Calculated properties

Compound; Symmetry; Method; Volume [Å^3/atom]
Li4Cr3Ti3V2O16; P1; r2SCAN; 10.2
tungsten pentoxide; P2/m; r2SCAN; 12.9